* AlN(000-1) surface with hydrogen adatoms, reaction Mg(C5H5)2(g) + H* → MgC5H5* + C5H6(g) (exchange with a surface group; the molecule's C atom bonds to the surface group's H atom, and the rest of the molecule stays on the surface) at a surface N atom, three out of four top-layer atoms carry H, 1.00 nm² simulation cell: r²SCAN+rVV10 zero-point correction to the adsorption energy before reaction 0.00 eV, zero-point correction to the reaction energy (from the separated reactants to the separated products) -0.05 eV
* Cl/Si(001)-(2×1), reaction SiH4(g) + Cl* → H* + SiH3Cl(g) (exchange with a surface group; the two bonds swap partners) at a surface Ge atom next to Ge, slab model with a 2.36 nm² lateral cell: r²SCAN+rVV10 zero-point correction to the adsorption energy before reaction 0.03 eV
* α-cristobalite SiO2(101) with 4.9 single silanols per nm², reaction O-SiH3* + NH2 → O-SiH2* + NH3 (hydrogen abstraction by a radical; following O-H* + SiH3(NiPr2) → O-SiH3* + HNiPr2; the grafted Si is bonded to one O of the surface), 1.63 nm² cell: r²SCAN+rVV10 (remark: no other adsorption site was searched) zero-point correction to the adsorption energy before reaction 0.08 eV
* bare GaAs(110), reaction Mg(C5H5)2(g) → MgC5H5* + C5H5* (dissociative adsorption; MgC5H5 goes to the As atom and C5H5 to the Ga atom) at two bonded surface atoms (bare Ga and bare As), slab model with a 1.35 nm² lateral cell: r²SCAN+rVV10 zero-point correction to the adsorption energy before reaction 0.01 eV, zero-point correction to the reaction energy (from the separated reactants to the product) -0.01 eV